Computed values

O vacancy with added N near the interface of orthorhombic Hf0.5Zr0.5O2(100) on amorphous SiO2, 0.3 Å deep in the o-phase Hf0.5Zr0.5O2, relative to interface 1 by TASK (remark: one site in one model; includes a wider rearrangement of the stack; the same calculation in HSE06 missed its lab check) → Fermi energy, from the orthorhombic Hf0.5Zr0.5O2 VBM, at which charge states +3 and 0 are equally stable 1.58 eV, Fermi energy, from the orthorhombic Hf0.5Zr0.5O2 VBM, at which charge states +3 and -1 are equally stable 1.52 eV